## monoclinic HfO$_{2}$, (Si$_\text{Hf}$ + O$_\text{i}$) complex, charge +1, spin 1/2, about C1 symmetry, nucleus: Hf with 8 O at 2.03 to 2.68 Å, 2.68 Å from the atom with the most spin
HSE06 hybrid DFT results
remark: the isotropic part lacks core polarization
¹⁷⁷Hf A-tensor eigenvalue of smallest magnitude: -4.51 MHz
principal component of A(¹⁷⁷Hf) with the second-largest magnitude: -4.80 MHz
largest-magnitude principal value of the ¹⁷⁷Hf hyperfine tensor: -5.41 MHz